| Compound | Symmetry | System | Theory | Exfoliation energy in HSE06 without a dispersion term [meV/Å²] |
|---|---|---|---|---|
| ZrTe3 | P21/m | scheme: MBD-FI, parts: layers | HSE06 without dispersion (on r2SCAN+D4's structures) | 2.9 |
| Mo2O11Ta2 | No. 166 | scheme: MBD-FI, parts: layers | HSE06 without dispersion (on r2SCAN+D4's structures) | 6.1 |